We ran RPBE on tetragonal Ga5 P4 Sb1 (space group I-4) and found that its hole mass (harmonic mean over directions) is 0.198 m_e. We ran RPBE+U on delafossite CuTaN2 (space group R-3m) (+0.8% biaxial strain in the (10-10) plane) and found that its hole mass (harmonic mean over directions) is 0.330 m_e. When monoclinic Br1 I1 In2 (space group Cm) (-2% biaxial strain in the (001) plane) is calculated with DFT-LDA (remark: doubtful), the hole mass (harmonic mean over directions) is 0.165 m_e. When tetragonal Hf2 O6 Pb1 Sr1 (space group I-42m) is calculated with DFT (PBEsol) (remark: doubtful), the hole mass (harmonic mean over directions) is 1.701 m_e. We ran optB86b-vdW on monoclinic AlNbO4 (space group C2/m) (+4.5% biaxial strain in the (100) plane, other dimensions held) (remark: doubtful) and found that its hole mass (harmonic mean over directions) is 4.325 m_e. We ran WC on trigonal As2 Ca1 O6 (space group P-31m) (remark: doubtful) and found that its hole mass (harmonic mean over directions) is 3.393 m_e. When orthorhombic As1 In6 P5 (space group C222) (+1.2% biaxial strain in the (001) plane) is calculated with r2SCAN+D3(BJ), the hole mass (harmonic mean over directions) is 0.134 m_e. We ran DFT (PBEsol) on orthorhombic Bi1 Li2 Nb1 O6 (space group Amm2) (remark: doubtful) and found that its hole mass (harmonic mean over directions) is 3.219 m_e.